DFT results

adsorbate-free m-HfO$_{2}$($\bar{1}$11), etch step Cl2(g) → Cl (on 1 Hf and 1 O) + Cl (on 1 Hf), with the surface's Hf-O parted (Cl2 breaking its Cl-Cl bond), 1.31 nm² cell
functional: ωB97M-V//r²SCAN+rVV10
remark: not checked against measurements; a higher saddle may lie on the way; the saddle covers only a later part of the step; the saddle covers only part of the step
reverse barrier: 0.57 eV

SiO2 on Si0.5Ge0.5(001) strained to Si, Si dangling bond (backed by two Si and one Ge, a centre of the Pb family) near the interface, 0.9 Å into the Si0.5Ge0.5 from interface 1, total charge 0, reaction: Si-H + H2O → Si-OH + H2
functional: r²SCAN
remark: one path at one site in one model; the reactants have a lower arrangement; not checked against measurements
energy of the initial state relative to the neutral passivated site alone and H2O in the gas: -0.02 eV

aqueous conversion of [Bi(C6H4O2)(OH)(H2O)2] (roughly square pyramidal, singlet, ligand bound by 2 phenolic O) to [Bi(C6H4O2)(OH)(H2O)] (seesaw, singlet, ligand bound by 2 phenolic O), balanced by liquid water; ligand, in any protonation state: catecholate
functional: LC-ωPBE-D3(BJ)/SMD//B3LYP-D4 with no outer waters
remark: not checked against measurements
standard Gibbs energy change at 25 °C: -9.0 kJ/mol

isolated slab with 6 metal-atom layers built from bulk P42/nmc ZrO$_{2}$ in the (101) orientation, indexed on a 3.6 × 3.6 × 5.2 Å cell, with 2 H2O taken up on each face, doped with 2 Al for Zr and 1 O vacancy per 45 Å² cell, dopants in the outermost cation layer
functional: r²SCAN+rVV10
remark: not checked against measurements; includes a lasting rearrangement of the host; sensitive to the arrangement of H
change on doping in the vacuum-level step (face near the dopants minus far face): 0.22 eV

InGaZnO$_{4}$ in the amorphous state, Zn atom (bonded to 4 O; 3.03 Å from the defect) at an O vacancy holding one H (charge -1; as H on metal; the missing O was bonded to 3 In and 1 Zn; nearest metals In at 2.1 Å, In at 2.1 Å, In at 2.4 Å, Zn at 2.4 Å and Zn at 3.0 Å)
functional: LAK on r²SCAN geometries
remark: such values missed their lab check; a learned potential made the glass; it may ionize in a larger cell; metals trap two of the electrons, and in HSE06 such forms are almost never as stable as charge +1
quadrupole coupling C_Q of ⁶⁷Zn: -15.7 MHz

cubic Y2O3 [Ia-3], Al on Y's site next to Al on Y's site, in its lowest form at each charge
functional: r²SCAN
remark: the supercell may bias an open shell's anisotropy; unreliable, as a carrier is only weakly bound; not checked against measurements
lowest principal value of the elastic dipole (positive if it expands the crystal) (charge -1, Fermi level at the valence band top): -27.2 eV
middle principal value of the elastic dipole (positive if it expands the crystal) (charge -1, Fermi level at the valence band top): -22.2 eV
highest principal value of the elastic dipole (positive if it expands the crystal) (charge -1, Fermi level at the valence band top): -13.8 eV

AlInP$_{2}$ [P$\bar{4}$m2, #115], Hf$_{\mathrm{Al}}$ center, with the pure elements as reservoirs
functional: HSE06
remark: a hybrid suits this metal reservoir poorly; not checked against measurements
formation energy with Fermi level in mid gap: 0.57 eV
most stable charge with Fermi level in mid gap: 1 e
formation energy with Fermi level at valence band top (charge +1): -0.56 eV
formation energy with Fermi level at valence band top (charge 0): 1.18 eV

Ga dangling bond (backed by two As and one O) with Ge in place of the Ga near the interface of Al2O3 on cation-terminated In0.5Ga0.5As(001), 0.3 Å into the In0.5Ga0.5As from interface 2, the lower cation-terminated (001) face of In0.5Ga0.5As against Al2O3
functional: TASK
remark: one site in one model; one charge is only metastable; the defect moves or rebonds away from this site; the same calculation in HSE06 missed its lab check
transition level above valence band of In0.5Ga0.5As (+2/+1): -0.19 eV
transition level above valence band of In0.5Ga0.5As (+1/0): -0.08 eV
transition level above valence band of In0.5Ga0.5As (0/-2): 1.27 eV